{"compound": "a free-standing (211) film of 2 cation layers cut from antipolar orthorhombic (Pbca) Hf0.5Zr0.5O2", "system": "indexed on a 10.0 × 5.2 × 5.1 Å cell, Hf and Zr in alternate planes, bare", "method": "r2SCAN+rVV10", "remark": "not checked against measurements; it may have no barrier to the lower form; only metastable", "surface energy γ (mean of both faces) [J/m^2]": 1.54, "ΔE_tot w.r.t. the bulk P21/c phase [meV per cation]": 1105.0, "excess energy over the most stable geometry identified for the same slab [meV per cation]": 44, "absolute vacuum-level difference between the two surfaces [eV]": 0.03}